crystal, space group, system, method, remark, result
Ni₂Al₃, #164, "O atoms randomly occupying interstitial sites, 3.0 per 100 host sites, initial site from a DFT search", GGA-PBEsol, the interstitials may not be on their most stable site; many interstitials left their starting site, "root mean square deviation (RMSD) of atomic positions from the lattice sites 0.08 Å; largest principal strain against the perfect crystal at equal volume (in any cell, uncertain by up to 2 points) 0.4 %; mean number of aluminum neighbours around an interstitial 3.6; mean number of nickel neighbours around an interstitial 1"
bare Ru(0001) slab, -, "reaction Ru(EtCp)(NC4H4) → Ru(EtCp)* + NC4H4* (Ru(EtCp)(NC4H4) = (ethylcyclopentadienyl)(pyrrolyl)ruthenium) at a full inhibitor layer of (dimethylamino)trimethylsilane (bound by SiMe3(NMe2) → SiC5H14N* + ½ H2; 1.9 per nm²), less one molecule per cell,, supercell area of 1.57 nm²", r2SCAN+rVV10, not checked against measurements, ΔE_rxn (separated reactants → adsorbed products) -2.34 eV
Ni(111) with adsorbed CH₂C(OH)CHCO, -, -, optB88-vdW//rev-vdW-DF2, the same calculation in rev-vdW-DF2 missed its lab check on binding energies, adsorption free energy in the harmonic approximation at 200 °C and 10 Pa -0.88 eV; adsorption free energy in the harmonic approximation at 300 °C and 10 Pa -0.57 eV; adsorption free energy in the harmonic approximation at 400 °C and 10 Pa -0.27 eV
amorphous InGaZnO₄ quenched at 3 K/ps, -, "In atom (bonded to 6 O; 2.83 Å from the defect) at interstitial H (charge -1; as H on metal; nearest metals Zn at 1.6 Å, Zn at 1.9 Å, In at 2.5 Å, Zn at 2.7 Å and In at 2.8 Å)", HSE06 on r2SCAN geometries, "such values missed their lab check, which had only other elements; a learned potential made the glass; usually not the lowest form at this charge; includes a lasting rearrangement of the glass", ¹¹⁵In quadrupolar coupling constant C_Q 272 MHz